Computed values

At the BLYP level, Co3Cr (R-3m) shows a magnetic moment of 1.0 μB/atom. Experiment gives unstrained TiN (Fm-3m) a density of 5.43 g/cm³ (theoretical (fully dense) value). According to PBEsol, rock-salt TiN (Fm-3m) (+3% uniaxial strain along [001]) has a density of 5.414 g/cm³, a mean distance to the nearest neighbour of 2.093 Å, a shortest distance from Ti to its first shell of neighbours of 2.093 Å, a longest distance from Ti to its first shell of neighbours of 2.166 Å and a mean transverse strain of -0.487 %.